First-principles data

| compound | case | functional | remark | result |
|---|---|---|---|---|
| pair of neutral Ni and Cs atoms in vacuum | unrestricted formalism, lowest electronic state obtained | scalar-relativistic r2SCAN | - | net number of unpaired electrons at 0.3 Å 1; net number of unpaired electrons at 0.35 Å 1; net number of unpaired electrons at 0.4 Å 1; net number of unpaired electrons at 0.45 Å 3; net number of unpaired electrons at 0.5 Å 3; net number of unpaired electrons at 0.6 Å 1 |
| pair of neutral Ti and Re atoms in vacuum | unrestricted formalism, lowest electronic state obtained | scalar-relativistic r2SCAN | - | net number of unpaired electrons at 0.3 Å 3; net number of unpaired electrons at 0.35 Å 3; net number of unpaired electrons at 0.4 Å 1; net number of unpaired electrons at 0.45 Å 1; net number of unpaired electrons at 0.5 Å 1; net number of unpaired electrons at 0.6 Å 1 |
| pair of neutral Be and Nb atoms in vacuum | unrestricted formalism, lowest electronic state obtained | scalar-relativistic CCSD(T) | unlike r2SCAN's | net number of unpaired electrons at 0.4 Å 1; net number of unpaired electrons at 1.6 Å 1 |
| an isolated pair of neutral Al and I atoms | lowest electronic state found, spin-unrestricted | scalar-relativistic LDA | unlike r2SCAN's | net number of unpaired electrons at 0.4 Å 0.00 |
| pair of neutral Be and Ne atoms in vacuum | unrestricted formalism, lowest electronic state obtained | scalar-relativistic r2SCAN | - | net number of unpaired electrons at 0.05 Å 2; net number of unpaired electrons at 0.07 Å 0.00; net number of unpaired electrons at 0.1 Å 0.00; net number of unpaired electrons at 0.125 Å 0.00; net number of unpaired electrons at 0.15 Å 0.00; net number of unpaired electrons at 0.2 Å 2 |
| pair of neutral Fe and I atoms in vacuum | unrestricted formalism, lowest electronic state obtained | scalar-relativistic r2SCAN | - | net number of unpaired electrons at 2.2 Å 3 |
| an isolated pair of neutral Sn and Hf atoms | lowest electronic state found, spin-unrestricted | scalar-relativistic r2SCAN | spin-contaminated, so the true ground state's may differ | net number of unpaired electrons at 1.6 Å 0.00; net number of unpaired electrons at 1.8 Å 0.00 |
| pair of neutral O and Ta atoms in vacuum | unrestricted formalism, lowest electronic state obtained | scalar-relativistic ωB97M-V | unlike r2SCAN's | net number of unpaired electrons at 0.8 Å 3 |
| pair of neutral Ag and Os atoms in vacuum | unrestricted formalism, lowest electronic state obtained | scalar-relativistic PBE0 | unlike r2SCAN's | net number of unpaired electrons at 0.45 Å 1 |
| pair of neutral Se and Ba atoms in vacuum | unrestricted formalism, lowest electronic state obtained | scalar-relativistic Hartree-Fock | unlike r2SCAN's | net number of unpaired electrons at 0.5 Å 6; net number of unpaired electrons at 1.6 Å 2 |
| pair of neutral He and Bi atoms in vacuum | unrestricted formalism, lowest electronic state obtained | scalar-relativistic r2SCAN | - | net number of unpaired electrons at 0.8 Å 1; net number of unpaired electrons at 0.9 Å 1; net number of unpaired electrons at 1 Å 1; net number of unpaired electrons at 1.1 Å 1; net number of unpaired electrons at 1.2 Å 1; net number of unpaired electrons at 1.3 Å 1 |
| pair of neutral Sc and Bi atoms in vacuum | unrestricted formalism, lowest electronic state obtained | scalar-relativistic CCSD(T) | unlike r2SCAN's | net number of unpaired electrons at 1.5 Å 0.00 |
| pair of neutral Ne and Bi atoms in vacuum | unrestricted formalism, lowest electronic state obtained | scalar-relativistic r2SCAN | - | net number of unpaired electrons at 0.25 Å 1; net number of unpaired electrons at 0.3 Å 1; net number of unpaired electrons at 0.35 Å 1; net number of unpaired electrons at 0.4 Å 1; net number of unpaired electrons at 0.45 Å 1; net number of unpaired electrons at 0.5 Å 1 |
| pair of neutral Na and Ar atoms in vacuum | unrestricted formalism, lowest electronic state obtained | scalar-relativistic r2SCAN | - | net number of unpaired electrons at 0.125 Å 1; net number of unpaired electrons at 0.15 Å 1; net number of unpaired electrons at 0.2 Å 1; net number of unpaired electrons at 0.25 Å 1; net number of unpaired electrons at 0.35 Å 3; net number of unpaired electrons at 0.4 Å 3 |
| pair of neutral Ar and Zr atoms in vacuum | unrestricted formalism, lowest electronic state obtained | scalar-relativistic LDA | unlike r2SCAN's | net number of unpaired electrons at 2.4 Å 2 |
| pair of neutral Co and Br atoms in vacuum | unrestricted formalism, lowest electronic state obtained | scalar-relativistic r2SCAN | - | net number of unpaired electrons at 0.25 Å 0.00; net number of unpaired electrons at 0.3 Å 0.00; net number of unpaired electrons at 0.35 Å 2; net number of unpaired electrons at 0.4 Å 2; net number of unpaired electrons at 0.45 Å 4; net number of unpaired electrons at 0.5 Å 0.00 |
| pair of neutral P and Cs atoms in vacuum | unrestricted formalism, lowest electronic state obtained | scalar-relativistic CCSD(T) | unlike r2SCAN's | net number of unpaired electrons at 0.6 Å 4; net number of unpaired electrons at 1 Å 0.00; net number of unpaired electrons at 2.4 Å 0.00 |
| pair of neutral C and N atoms in vacuum | unrestricted formalism, lowest electronic state obtained | scalar-relativistic r2SCAN | - | net number of unpaired electrons at 0.05 Å 1; net number of unpaired electrons at 0.07 Å 1; net number of unpaired electrons at 0.1 Å 1; net number of unpaired electrons at 0.125 Å 1; net number of unpaired electrons at 0.15 Å 1; net number of unpaired electrons at 0.2 Å 1 |
| pair of neutral Fe and Ag atoms in vacuum | unrestricted formalism, lowest electronic state obtained | scalar-relativistic r2SCAN | - | net number of unpaired electrons at 0.35 Å 1; net number of unpaired electrons at 0.4 Å 1; net number of unpaired electrons at 0.45 Å 1; net number of unpaired electrons at 0.5 Å 3; net number of unpaired electrons at 0.6 Å 3; net number of unpaired electrons at 0.7 Å 3 |
| an isolated pair of neutral Ne and Cd atoms | lowest electronic state found, spin-unrestricted | scalar-relativistic r2SCAN | - | net number of unpaired electrons at 0.2 Å 2; net number of unpaired electrons at 0.25 Å 2; net number of unpaired electrons at 0.3 Å 2; net number of unpaired electrons at 0.35 Å 2; net number of unpaired electrons at 0.4 Å 2; net number of unpaired electrons at 0.45 Å 2 |
| pair of neutral H and Sc atoms in vacuum | unrestricted formalism, lowest electronic state obtained | scalar-relativistic r2SCAN | - | net number of unpaired electrons at 0.25 Å 2; net number of unpaired electrons at 0.3 Å 2; net number of unpaired electrons at 0.35 Å 2; net number of unpaired electrons at 0.4 Å 0.00; net number of unpaired electrons at 0.45 Å 0.00; net number of unpaired electrons at 0.5 Å 0.00 |
| pair of neutral C and Na atoms in vacuum | unrestricted formalism, lowest electronic state obtained | scalar-relativistic ωB97M-V | unlike r2SCAN's | net number of unpaired electrons at 1.4 Å 1 |
| pair of neutral P and Zn atoms in vacuum | unrestricted formalism, lowest electronic state obtained | scalar-relativistic r2SCAN | - | net number of unpaired electrons at 1.8 Å 1; net number of unpaired electrons at 2 Å 1; net number of unpaired electrons at 2.2 Å 3 |
| pair of neutral C and Br atoms in vacuum | unrestricted formalism, lowest electronic state obtained | scalar-relativistic r2SCAN | - | net number of unpaired electrons at 0.4 Å 3; net number of unpaired electrons at 0.45 Å 3; net number of unpaired electrons at 0.5 Å 3; net number of unpaired electrons at 0.6 Å 3; net number of unpaired electrons at 0.7 Å 3; net number of unpaired electrons at 0.8 Å 1 |
| pair of neutral He and La atoms in vacuum | unrestricted formalism, lowest electronic state obtained | scalar-relativistic LDA | unlike r2SCAN's | net number of unpaired electrons at 0.1 Å 3; net number of unpaired electrons at 0.35 Å 3; net number of unpaired electrons at 0.5 Å 1; net number of unpaired electrons at 2.2 Å 1; net number of unpaired electrons at 2.4 Å 1; net number of unpaired electrons at 2.6 Å 1 |
| pair of neutral Cr and Ru atoms in vacuum | unrestricted formalism, lowest electronic state obtained | scalar-relativistic LDA | unlike r2SCAN's | net number of unpaired electrons at 0.6 Å 2 |
| pair of neutral Fe and Ge atoms in vacuum | unrestricted formalism, lowest electronic state obtained | scalar-relativistic r2SCAN | - | net number of unpaired electrons at 1.3 Å 2; net number of unpaired electrons at 1.4 Å 2; net number of unpaired electrons at 1.5 Å 2; net number of unpaired electrons at 1.6 Å 2 |
| pair of neutral Nb and Hf atoms in vacuum | unrestricted formalism, lowest electronic state obtained | scalar-relativistic r2SCAN | - | net number of unpaired electrons at 1.4 Å 1; net number of unpaired electrons at 1.5 Å 1; net number of unpaired electrons at 1.6 Å 1; net number of unpaired electrons at 2 Å 3; net number of unpaired electrons at 2.2 Å 3 |
| pair of neutral Zn and Hf atoms in vacuum | unrestricted formalism, lowest electronic state obtained | scalar-relativistic r2SCAN | - | net number of unpaired electrons at 1.5 Å 4; net number of unpaired electrons at 1.6 Å 4; net number of unpaired electrons at 1.8 Å 4; net number of unpaired electrons at 2 Å 4; net number of unpaired electrons at 2.6 Å 2 |
| pair of neutral Ne and Ir atoms in vacuum | unrestricted formalism, lowest electronic state obtained | scalar-relativistic r2SCAN | - | net number of unpaired electrons at 2.2 Å 3; net number of unpaired electrons at 2.4 Å 3; net number of unpaired electrons at 2.6 Å 3; net number of unpaired electrons at 2.8 Å 3 |
| pair of neutral Ne and La atoms in vacuum | unrestricted formalism, lowest electronic state obtained | scalar-relativistic PBE0 | unlike r2SCAN's | net number of unpaired electrons at 2.8 Å 1; net number of unpaired electrons at 3 Å 1 |
| pair of neutral Ar and Co atoms in vacuum | unrestricted formalism, lowest electronic state obtained | scalar-relativistic r2SCAN | - | net number of unpaired electrons at 0.2 Å 1; net number of unpaired electrons at 0.25 Å 1; net number of unpaired electrons at 0.3 Å 1; net number of unpaired electrons at 0.35 Å 1; net number of unpaired electrons at 0.4 Å 1; net number of unpaired electrons at 0.45 Å 1 |